HfZrCN(11-20) surface in P3m1, trigonal, film thickness 6.4 Å by GGA-PBEsol → WF 3.55 eV
W2Co2BP in Pmn21, (010) surface, 17.5 Å film by PW91 → WF 5.00 eV
NbSiC2 in P63mc, (11-20) surface, 4.8 Å film by r²SCAN → WF 4.00 eV
iron monosulfide, atomically thin sheet by GGA-PBE → WF 4.83 eV
LaRh2InSb(100) surface in I4mm, tetragonal, film thickness 6.6 Å by GGA-PBEsol → WF 3.59 eV
HfZrSi2 in P21/m, (100) surface, 5.3 Å film by r²SCAN → WF 3.73 eV
MoPt2-type VPt2(010) surface, film thickness 3.8 Å by LDA → WF 5.86 eV
W2Mo5, thin (001)-oriented layer, around 10 Å thick, {411} surface in the parent cubic setting, substitutional Ru on the outermost Mo sites by GGA-PBE → WF 4.25 eV
PtNiGeSi in Pmc21, (010) surface, 6.0 Å film by GGA-PBE → WF 4.66 eV
WReSe4 in P-1, triclinic, atomically thin sheet, thickness 1 layer by PBE+D3(BJ) → WF 4.77 eV
hcp elemental iron(0001) surface in P63/mmc, hexagonal, film thickness 9.6 Å by LDA (remark: doubtful) → WF 5.24 eV [experiment: Fe (α, Im-3m): work function = 4.5 eV (polycrystal, Richardson value with fitted prefactor, thermionic emission)]
SnHfGe2(11-20) surface in R3m, rhombohedral, film thickness 17.4 Å by r²SCAN (remark: doubtful: the cells may differ in a second way, such as a distortion that only some of them made, so their differences needn't come from the stated change) → WF 4.42 eV
MnP-type VAs in Pnma, (001) surface, 9.4 Å film by GGA-PBE → WF 4.62 eV
Ti2AgCu in P4mm, (110) surface, 6.7 Å film by GGA-PBEsol → WF 4.33 eV
titanium, thin (10-10)-oriented layer, t ≈ 11 Å, outermost Ti atoms replaced with Ta by GGA-PBE → WF 3.92 eV
θ-Al2Cu(100) surface in I4/mcm, tetragonal, film thickness 12.0 Å by GGA-PBEsol → WF 4.42 eV